Simulation summary

YbCo2Al8 in Pbam
functional: r2SCAN
intensity reflection coefficient at 450 nm: 51 %
intensity reflection coefficient at 550 nm: 53 %
intensity reflection coefficient at 633 nm: 55 %
intensity reflection coefficient at 650 nm: 55 %

TiVCrFe in P4mm
functional: r2SCAN
intensity reflection coefficient at 450 nm: 54 %
intensity reflection coefficient at 550 nm: 52 %
intensity reflection coefficient at 633 nm: 52 %
intensity reflection coefficient at 650 nm: 53 %